Computed values

Crystal  Space group  System  Theory  Result
SrWN₃  #1  -  DFT-r2SCAN  ion-clamped dielectric constant (r²SCAN) 7.27
Mg₂ZnTe₃  #9  -  Boltzmann equation in the hybrid HSE06  lattice thermal conductivity anisotropy ratio κ_max/κ_min at 300 K (BTE, HSE06) 1.12; κL along the lowest-κ direction at 300 K (HSE06, BTE) 10.19 W/m·K; mean phonon Γ/ω (HSE06, 300 K) 0.9 %; mean phonon thermal conductivity at 300 K from Boltzmann transport with the HSE06 hybrid functional 10.67 W/m·K
Sn2S3  P-3m1  -  Eliashberg theory (on r2SCAN's linear response, with PBEsol's spin-orbit correction)  ξ0 (clean limit, r2SCAN + any SOC correction) 551 nm; electron–phonon coupling constant times mean square phonon energy (r2SCAN, including any spin–orbit correction) 113 meV²; ω_log 7.5 meV
Sr₂Pd₃Bi₅(131) surface  #36  -  r2SCAN+rVV10  surface energy γ 0.72 J/m²
Ca₂Zn₇Ga  #38  spin-orbit: if heavy  phonons alone in r2SCAN, at 300 K  phonon-limited electrical resistivity at 300 K 21.71 micro-ohm cm; r2SCAN electron mean free path at 300 K, including any spin-orbit correction 7.7 nm
Li₂SnSe₃  #9  -  strained cells' levels (r2SCAN, without spin-orbit coupling)  hole deformation potential Ξh 1.7 eV
ErZn₂(121) surface  #74  -  DFT-r2SCAN  vacuum work function 3.74 eV
Cu₂SnTe₂Se  #44  -  r2SCAN+rVV10  minimum plasma frequency over all directions 1.13 eV; max. eigenvalue of the ωp tensor 1.70 eV; plasma frequency along the a axis 1.70 eV; ωp,b 1.13 eV; ωp,c 1.25 eV; rms group velocity of electrons at the Fermi energy 3.63 10⁵ m/s
TlGa(SO₄)₂  #150  -  r2SCAN+U  ρ_calc 4.44 g/cm3
MgZnS₂  #33  -  HSEsol  magnetic moment 0.00 μB per atom
VBO₄  #82  -  DFT-r2SCAN  ΔEf -2.49 eV/atom
Cu₂CdSnTe₂S₂  #5  temperature: 300  Boltzmann equation in the hybrid HSE06  mean phonon thermal conductivity at 300 K from Boltzmann transport with the HSE06 hybrid functional 3.94 W/m·K; κL along the lowest-κL direction (HSE06, 300 K) 3.65 W/m·K; κ_lat anisotropy (most conductive over least conductive direction) at T = 300 K in HSE06 1.12; mean phonon Γ/ω (HSE06, 300 K) 2.5 %; HSE06 BTE fraction of phonon thermal conductivity arising from intermode tunneling at 300 K 1.95 %